According to DFT-PBEsol, a neutral vacancy on the Sc sublattice (V_Sc) in In2ScN3 in Immm (relative to the pure elements, supercell of 30 atoms) (remark: doubtful) has a formation enthalpy of 8.67 eV.

At the r2SCAN+D3(BJ) level, a neutral vacancy on the Br sublattice (V_Br) (site 2 of 2) in titanium(II) bromide (TiBr2) in C2/m (36-atom host supercell, Ti-rich regime) shows a formation enthalpy of 0.87 eV.

At the vdW-DF2 level, a neutral vacancy on the Sb sublattice (V_Sb) in Ga4PAsSb2 in Pmm2 (relative to the pure elements, supercell of 32 atoms) (remark: doubtful: it includes the strain energy of another functional's geometry) shows a formation enthalpy of 0.06 eV.

According to AM05, a neutral vacancy on the Cl sublattice (V_Cl) in InHgTlCl6 in P312 (relative to the pure elements, supercell of 27 atoms) (remark: doubtful: it includes the strain energy of another functional's geometry) has a formation enthalpy of 2.86 eV.

According to DFT-r2SCAN, a neutral vacancy on the Pd sublattice (V_Pd) (8-fold site) in Pd4HfCa3 in P4/mmm (relative to the pure elements, supercell of 32 atoms) has a formation enthalpy of 1.18 eV.

At the DFT-PBEsol level, a neutral vacancy on the C sublattice (V_C) (site 1 of 2) in Ge2Si2C in Cm (relative to the pure elements, supercell of 50 atoms) shows a formation enthalpy of 0.10 eV.

According to DFT-HSE06, a neutral Cu vacancy (site 1 of 2) in MgCu2 in P63/mmc (36-atom cell, Cu-rich) (remark: doubtful: it includes the strain energy of another functional's geometry) has a formation enthalpy of 0.80 eV.

At the DFT-r2SCAN level, neutral antisite Fe on the vanadium sublattice (Fe_V) in FeV3Ti2 in R-3m (relative to the pure elements, supercell of 24 atoms) shows a formation enthalpy of -0.06 eV.

At the DFT-r2SCAN level, a neutral vacancy on the Zr sublattice (V_Zr) (17-fold site) in Pb3Zr5P in P63/mcm (relative to the pure elements, supercell of 36 atoms) shows a formation enthalpy of 2.59 eV.

At the PET-MAD-S 1.6 (machine-learned potential) level, a neutral Hf vacancy (next to 6 Hf, 1 Sc and 5 Zr) in Sc3Hf4Zr4 in P-1 (44-atom cell, from the pure elements) shows a formation enthalpy of 2.00 eV.

According to rMS-RPBEl, neutral antisite Zr on the Ge sublattice (Zr_Ge) in Zr5Ge3N in P63/mcm (relative to the pure elements, supercell of 36 atoms) (remark: doubtful: it includes the strain energy of another functional's geometry) has a formation enthalpy of 3.73 eV.

At the DFT-PBEsol level, a neutral Pd vacancy (13-fold site) in Pd3Ag2Al in C2/m (36-atom cell, from the pure elements) shows a formation enthalpy of 1.53 eV.